Calculated properties

* LiScNiSi (F-43m, no. 216), +1.2% isotropic strain within the (001) plane: rev-vdW-DF2 lowest Γ-point phonon frequency excluding acoustic modes (imaginary reported as negative) 201.7 cm⁻¹
* VMo3N4 (P-6m2, no. 187), +3.6% shear, axes [0001] and [1-100]: r²SCAN+SOC DOS near E_F (about ±0.2 eV) 0.348 states/eV per atom, strain energy per atom 9.438 meV atom⁻¹, shearing stress (τ) 8.751 GPa